Simulation summary

Task: estimate the r2SCAN result for an In atom (neighbours O at 2.07, 2.09, 2.09 and 2.10 Å; nearest metal Ga at 3.17 Å; 2.27 Å from the defect) at an O vacancy (charge +1; the missing O was bonded to 2 In and 1 Ga; nearest metals Ga at 2.0 Å, In at 2.3 Å, In at 2.6 Å, Zn at 2.8 Å and In at 3.1 Å) in a-InGaZnO<sub>4</sub> model prepared by cooling at 270 K/ps (remark: a learned potential made the glass; this form is never the stable one in HSE06).
Answer: s contribution to the local spin moment in the PAW sphere 0.032 electrons, p-orbital spin population in the atom's PAW sphere 0.034 electrons and d contribution to the atomic spin moment inside the PAW sphere 0.008 electrons